Computed values

1. Bi2Sn2Au3 (110) surface (C2/m), t_film = 8.1 Å: BEEF-vdW (remark: doubtful: it includes the strain energy of another functional's geometry) surface energy σ 0.37 J/m2
2. Mo2WNb3 (001) surface (Imma), t_film = 20.3 Å: PET-OMAD-S (machine-learned potential) surface energy σ 2.79 J/m2
3. HgZnS2 (Pmn21), (110) surface, 10.6 Å film: HSE06 surface energy σ 0.54 J/m2
4. Al4Cu (10-11) surface (R-3m), t_film = 4.9 Å: EAM (force field) surface energy σ 1.14 J/m2